## Ti2NbAl5 in I4/mmm
MS2 results
density of states within about 0.2 eV of the Fermi energy: 0.585 states/eV per atom

## Cd3Zn3S2Se4 in Pm, ε_biax = +1.6% in the (001) plane
DFT (r2SCAN) results
cell volume per atom: 25 Å³/atom

## CoGeO3 in Cmcm, at the lattice parameters of MnGeO3
DFT (PBEsol) results
net magnetic moment μ: 0.6 μ_B/atom

## Nb2Mo5W5 in P2/c
hybrid DFT (HSE06) results
calculated band gap: 0.0 eV

## Cr5NiSe8 in P2/m
DFT (PBEsol) results
remark: doubtful
enthalpy of formation: -0.4 eV per atom

## CeNiAlSi3 in Cmcm
hybrid DFT (HSE06) results
remark: doubtful: it relaxed to a cell whose proportions differ from the given one's by over 8%
cell volume per atom: 16 Å³/atom

## orthorhombic Bi2Se3 in Pnma, -0.75% biaxial strain in the (001) plane
hybrid DFT (HSE06) results
calculated minimum direct band gap: 1.542 eV
observed: unstrained Bi2Se3 (rhombohedral, R-3m): band gap = 0.3 eV (single crystal)

## CsNiO2 in Cmcm, NM calculation
DFT (PBEsol) results
cell volume per atom: 21 Å³/atom